Computed values

Crystal	Case	Method	Carbon–zinc distance for the 4 closest zinc neighbors [angstrom]	C–Zn stretching force constant for the 4 nearest Zn neighbors [eV/Å²]
zinc(II) selenide	C-for-Se substitution, defect charge of -2	DFT (r2SCAN)	1.95	10.2